Simulation summary

Task: estimate the DFT (r2SCAN) result for CaAl₂Se₂S₂(001) surface (Cccm) (a half-occupied layer of Ca termination above Se, from the bulk band edges).
Answer: electron affinity 1.2 eV